Calculated properties

Crystal  System  Theory  Remark  Result
atomic Cl adsorbed on amorphous Si2N2O with 1.7 NH2, 3.4 OH and 3.4 NH per nm²  0.85/nm² coverage  r2SCAN+rVV10  one small patch, and a learned potential made the glass; the surface is metastable, as it has a lower form  shortest bond from adsorbate Cl to surface N 2.53 Å; O-H(surf)···Cl hydrogen bond length (shortest, H···Cl) 2.39 Å
ClF3 adsorbed on amorphous Si3N4 with 4.3 NH2 and 4.3 NH per nm²  non-dissociative adsorption, θ = 0.86 nm⁻²  r2SCAN+rVV10  one small patch, and a learned potential made the glass; the surface is metastable, as it has a lower form; at best metastable, as a reacted form is lower in r2SCAN+rVV10  shortest bond from adsorbate Cl to surface N 2.09 Å; N-H(surf)···F hydrogen bond length (shortest, H···F) 1.96 Å; largest change in Cl-F bond length on adsorption 0.177 Å